DFT results

Calculations on the (0001) surface of La14Ti12O45 [P-3] with r²SCAN yield a surface energy per unit area of 0.95 J/m^2. With r2SCAN+U, we obtain for Cu2BeO4 [I41/amd] a D_calc of 5.03 g/cc and an energy relative to the most stable decomposition products of 194 meV/atom. With r²SCAN, we obtain for Fe4TbAs3(1 0 0) surface [C2/m, no. 12] a surface energy per unit area of 0.64 J/m^2. Calculations on GeBrF [Pna21] with r²SCAN yield an optical dielectric constant calculated with r2SCAN of 3.58. Calculations on Nb4C3N [R-3m] with r²SCAN yield a ΔHf of -0.77 eV/atom. Calculations on (OF2)(PF5) [Pm] with PBE0 yield a calculated energy band gap of 7.38 eV. Calculations on ZnFe(1 0 0) surface [P4/mmm, no. 123] with r²SCAN yield a work function Φ of 4.24 eV. With r²SCAN, we obtain for Al3ZnPd4 [R3, no. 146] a calculated energy band gap of 0.00 eV. Calculations on MnFeAl4N6 [R3m] (wavelength: 555, thickness: 200) with GGA-PBEsol yield a smallest eigenvalue of the plasma frequency tensor of 0.06 eV, a ratio of the two largest principal plasma energies (smaller/larger) of 1, a 555 nm reflectivity of 43 %, a −ε1/ε2 at 555 nm of 0.01, a CIELAB lightness of 71 and a color coordinate a* of -1. Calculations on the (001) surface of MnCo3 [P4/mmm] with r²SCAN yield a surface energy per unit area of 2.55 J/m^2. With r²SCAN, we obtain for Sr3LaTi4N8 [P4mm] a magnetic moment of 0.00 μB/atom. Calculations on Cr9C7N2 [Amm2, no. 38] with r²SCAN yield a D_calc of 6.61 g/cc, an energy relative to the most stable decomposition products of 101 meV/atom, a cohesive energy of 5.33 eV/atom and an electronic density of states at the Fermi level N(EF) of 0.26 per eV per atom.